NaCl-type AlN with La substituting 8.33% of the cations, unstressed, disorder represented by a single Al$_{44}$La$_4$N$_{48}$ quasirandom cell / r2SCAN+rVV10 / cell volume divided by the number of cation sites 18.73 Å³
polar orthorhombic (Pca21) HfO2 with La on 12.5% of the cation sites and compensating vacancies on 3.12% of the O sites, (111) film at 0% biaxial strain, one quasi-random Hf28La4O62 cell / r2SCAN+rVV10 / cell volume divided by the number of cation sites 34.52 Å³ / d$_{polar}$, anion average, referenced to fluorite sites 0.217 Å / average biaxial film stress σ$_f$ (compressive negative) 0.0 GPa
monoclinic (P21/c) HfO2 with Ba on 3.12% of the cation sites and compensating vacancies on 1.56% of the O sites, clamped to the polar phase's (111) plane at 0% biaxial strain, in its own lowest orientation, one quasi-random Hf31BaO63 cell / r2SCAN+rVV10 (remark: the monoclinic phase is strongly distorted) / cell volume divided by the number of cation sites 35.24 Å³ / average biaxial film stress σ$_f$ (compressive negative) 2.2 GPa
orthorhombic antipolar ZrO$_2$ (space group No. 61, Pbca) containing calcium on 3.12% of its cation sites and charge-balancing oxygen vacancies on 1.56% of its O sites, coherent with the (001) plane of the polar phase at -1% biaxial strain, in its own most stable orientation, one SQS supercell (Zr$_{31}$CaO$_{63}$) / r2SCAN+rVV10 / cell volume divided by the number of cation sites 33.56 Å³ / average biaxial film stress σ$_f$ (compressive negative) -3.1 GPa
HfO$_2$ (polar orthorhombic, No. 29) doped with In and Ta on 3.12% and 3.12% of the cation sites respectively, unstressed, disorder represented by a single Hf$_{30}$InTaO$_{64}$ quasirandom cell / r2SCAN+rVV10 / cell volume divided by the number of cation sites 33.10 Å³ / d$_{polar}$, anion average, referenced to fluorite sites 0.285 Å
layered hexagonal (held flat) AlN with Ca on 16.7% of the cation sites and Zr on 16.7% of the cation sites, stress-free, one quasi-random Al32Ca8Zr8N48 cell / r2SCAN+rVV10 / cell volume divided by the number of cation sites 23.17 Å³ / lattice parameter ratio c/a 1.270
La/Nb co-doped orthorhombic Pbcn HfO$_2$ with 3.12% La and 3.12% Nb on the cation sites, unstressed, disorder represented by a single Hf$_{30}$LaNbO$_{64}$ quasirandom cell / r2SCAN+rVV10 / cell volume divided by the number of cation sites 36.66 Å³
layered hexagonal (held flat) GaN with Ca on 16.7% of the cation sites and Ti on 16.7% of the cation sites, stress-free, one quasi-random Ga32Ca8Ti8N48 cell / r2SCAN+rVV10 / cell volume divided by the number of cation sites 23.72 Å³ / lattice parameter ratio c/a 1.335
antipolar orthorhombic (Pbca) ZrO$_2$ co-doped with 6.25 cat.% Sc and 6.25 cat.% Nb, unstressed, disorder represented by a single Zr$_{28}$Sc$_2$Nb$_2$O$_{64}$ quasirandom cell / r2SCAN+rVV10 / cell volume divided by the number of cation sites 33.35 Å³
ZrO$_2$:(La,F) in the polar Pca2₁ phase, 3.12% cation-site La and 1.56% anion-site F, unstressed, disorder represented by a single Zr$_{31}$LaO$_{63}$F quasirandom cell / r2SCAN+rVV10 / cell volume divided by the number of cation sites 34.31 Å³ / d$_{polar}$, anion average, referenced to fluorite sites 0.284 Å
tetragonal (P42/nmc) phase of Hf$_{0.5}$Zr$_{0.5}$O$_2$ doped with Sc on 6.25% of cation sites, with 1.56% of the O sites vacant for charge compensation, coherent with the (111) plane of the polar phase at -1% biaxial strain, in its own most stable orientation, one SQS supercell (Hf$_{15}$Zr$_{15}$Sc$_2$O$_{63}$) / r2SCAN+rVV10 / cell volume divided by the number of cation sites 33.10 Å³ / average biaxial film stress σ$_f$ (compressive negative) -1.3 GPa
polar orthorhombic (Pca21) ZrO$_2$ with Y on 6.25% of the cation sites and compensating vacancies on 1.56% of the O sites, (111) epitaxial film, biaxial strain of -3%, alloy modelled by one Zr$_{30}$Y$_2$O$_{63}$ SQS, spatially uniform switching where the spacer layers turn polar and the polar layers turn into spacers / r2SCAN+rVV10 / V‡ per cation site 33.37 Å³ / calculated electronic band gap (at the transition state) 3.9 eV
orthorhombic antipolar Hf$_{0.5}$Zr$_{0.5}$O$_2$ (space group No. 61, Pbca) containing nickel on 9.38% of its cation sites and charge-balancing oxygen vacancies on 4.69% of its O sites, unstressed, disorder represented by a single Zr$_{15}$Hf$_{14}$Ni$_3$O$_{61}$ quasirandom cell / r2SCAN+rVV10 (remark: an electronic state is unsure) / cell volume divided by the number of cation sites 33.09 Å³ / total spin moment of the supercell, FM-initialized 6 μB
polar Pca2₁ phase of ZrO$_2$ with 6.25 cat.% Ti, Zr$_{30}$Ti$_2$O$_{64}$ SQS (one configuration), (111) film strained biaxially by +2%, collective polarization reversal, anions crossing the cation planes, Pbcm-mediated / r2SCAN+rVV10 / V‡ per cation site 33.80 Å³ / calculated electronic band gap (at the transition state) 3.5 eV
polar orthorhombic (Pca21) Hf$_{0.5}$Zr$_{0.5}$O$_2$ with Ca on 3.12% of the cation sites and compensating vacancies on 1.56% of the O sites, cell relaxed to zero stress, single Zr$_{16}$Hf$_{15}$CaO$_{63}$ SQS, lowest-energy polarization inversion path found with no imposed uniformity, 32 f.u. / r2SCAN+rVV10 / V‡ per cation site 33.62 Å³ / calculated electronic band gap (at the transition state) 4.4 eV
polar orthorhombic (Pca21) Hf$_{0.5}$Zr$_{0.5}$O$_2$ with Ca on 3.12% of the cation sites and compensating vacancies on 1.56% of the O sites, film orientation (001), 0% biaxial strain, Zr$_{16}$Hf$_{15}$CaO$_{63}$ simulation cell, one quasi-random structure / r2SCAN+rVV10 / cell volume divided by the number of cation sites 33.68 Å³ / d$_{polar}$, anion average, referenced to fluorite sites 0.274 Å / average biaxial film stress σ$_f$ (compressive negative) 0.0 GPa
zinc blende GaN with B on 25% of the cation sites, stress-free, one quasi-random Ga36B12N48 cell / r2SCAN+rVV10 / cell volume divided by the number of cation sites 19.57 Å³
layered hexagonal (held flat) Al0.75Sc0.25N with Y on 16.7% of the cation sites, clamped to the wurtzite phase's (0001) plane at 0% biaxial strain, one quasi-random Al28Sc12Y8N48 cell / r2SCAN+rVV10 / cell volume divided by the number of cation sites 22.64 Å³ / lattice parameter ratio c/a 1.389 / average biaxial film stress σ$_f$ (compressive negative) -19.5 GPa
layered hexagonal (held flat) Al0.83Sc0.17N with Ga on 33.3% of the cation sites, stress-free, one quasi-random Al24Ga16Sc8N48 cell / r2SCAN+rVV10 / cell volume divided by the number of cation sites 21.43 Å³ / lattice parameter ratio c/a 1.295
polar orthorhombic (Pca21) HfO$_2$ with Lu on 12.5% of the cation sites and compensating vacancies on 3.12% of the O sites, unstressed, disorder represented by a single Hf$_{28}$Lu$_4$O$_{62}$ quasirandom cell / r2SCAN+rVV10 / cell volume divided by the number of cation sites 33.61 Å³ / d$_{polar}$, anion average, referenced to fluorite sites 0.242 Å
orthorhombic antipolar Hf$_{0.5}$Zr$_{0.5}$O$_2$ (space group No. 61, Pbca) containing lead on 3.12% of its cation sites and charge-balancing oxygen vacancies on 1.56% of its O sites, unstressed, disorder represented by a single Zr$_{16}$Hf$_{15}$PbO$_{63}$ quasirandom cell / r2SCAN+rVV10 / cell volume divided by the number of cation sites 33.47 Å³
orthorhombic antipolar ZrO$_2$ (space group No. 61, Pbca) containing gadolinium on 6.25% of its cation sites and charge-balancing oxygen vacancies on 1.56% of its O sites, coherent with the (001) plane of the polar phase at -2% biaxial strain, in its own most stable orientation, one SQS supercell (Zr$_{30}$Gd$_2$O$_{63}$) / r2SCAN+rVV10 / cell volume divided by the number of cation sites 34.08 Å³ / average biaxial film stress σ$_f$ (compressive negative) -0.1 GPa
cubic zinc-blende GaN with Ti substituted on 18.8% of the cation sites and 6.25% of the cation sites left vacant for charge compensation, unstressed, disorder represented by a single Ga$_{36}$Ti$_9$N$_{48}$ quasirandom cell / r2SCAN+rVV10 / cell volume divided by the number of cation sites 22.97 Å³
wurtzite AlN containing 25 at.% scandium relative to total cations, zero pressure, single Al$_{36}$Sc$_{12}$N$_{48}$ SQS realization, uniform (no nucleation or domain walls) switching through the layered hexagonal structure / r2SCAN+rVV10 / V‡ per cation site 21.38 Å³ / c/a ratio at the transition state 1.293 / calculated electronic band gap (at the transition state) 2.3 eV
Pca21-phase ZrO$_2$ doped with 12.5% Gd and 6.25% Ti (cation-site basis) and containing 3.12% compensating O vacancies (O-site basis), unstressed, disorder represented by a single Zr$_{26}$Gd$_4$Ti$_2$O$_{62}$ quasirandom cell / r2SCAN+rVV10 (remark: the polar phase is strongly distorted) / cell volume divided by the number of cation sites 34.32 Å³ / d$_{polar}$, anion average, referenced to fluorite sites 0.212 Å
polar orthorhombic (Pca21) Hf0.5Zr0.5O2 with Ge on 6.25% of the cation sites and uncompensated vacancies on 3.12% of the O sites, stress-free, one quasi-random Hf15Zr15Ge2O62 cell, uniform polarization reversal with the polar and spacer layers swapping roles / r2SCAN+rVV10 / V‡ per cation site 33.70 Å³ / calculated electronic band gap (at the transition state) 2.9 eV
HfO$_2$:(Al,F) in the polar Pca2₁ phase, 12.5% cation-site Al and 6.25% anion-site F, cell relaxed to zero stress, single Hf$_{28}$Al$_4$O$_{60}$F$_4$ SQS, lowest-energy polarization inversion path found with no imposed uniformity, 32 f.u. / r2SCAN+rVV10 (remark: a more distorted form of the stress-free polar phase is lower) / V‡ per cation site 33.18 Å³ / calculated electronic band gap (at the transition state) 5.0 eV
rock salt ZnO with Cd on 41.7% of the cation sites, stress-free, one quasi-random Zn28Cd20O48 cell / r2SCAN+rVV10 / cell volume divided by the number of cation sites 22.16 Å³
layered hexagonal AlN co-doped with 8.33 cat% Mg and 8.33 cat% Ti, held flat, on a wurtzite-phase (0001) template at -3% epitaxial strain, single quasirandom Al$_{40}$Mg$_4$Ti$_4$N$_{48}$ supercell / r2SCAN+rVV10 / cell volume divided by the number of cation sites 18.51 Å³ / lattice parameter ratio c/a 1.503 / average biaxial film stress σ$_f$ (compressive negative) -54.8 GPa
polar Pca2₁ phase of Hf$_{0.5}$Zr$_{0.5}$O$_2$ with 6.25 cat.% Ce, coherent with the (111) plane of the polar phase at 0% biaxial strain, in its own most stable orientation, one SQS supercell (Hf$_{15}$Zr$_{15}$Ce$_2$O$_{64}$) / r2SCAN+rVV10 / cell volume divided by the number of cation sites 34.02 Å³ / average biaxial film stress σ$_f$ (compressive negative) 0.3 GPa
polar orthorhombic (Pca21) HfO$_2$ with 75% Zr on the cation sites, the dopants filling adjacent cation planes in turn, normal to the a axis, Zr$_{24}$Hf$_8$O$_{64}$ cell at its equilibrium lattice parameters / r2SCAN+rVV10 / cell volume divided by the number of cation sites 33.69 Å³ / d$_{polar}$, anion average, referenced to fluorite sites 0.289 Å
polar orthorhombic (Pca21) ZrO$_2$ with Ba on 3.12% of the cation sites and compensating vacancies on 1.56% of the O sites, (111) epitaxial film, biaxial strain of -1%, alloy modelled by one Zr$_{31}$BaO$_{63}$ SQS, spatially uniform switching where the spacer layers turn polar and the polar layers turn into spacers / r2SCAN+rVV10 / V‡ per cation site 34.18 Å³ / calculated electronic band gap (at the transition state) 4.3 eV